Calculated properties

formula	symmetry	theory	atomic volume [Å³ per atom]
Zn5S3SeTe	Imm2	PET-OMAD-S (machine-learned potential)	21.4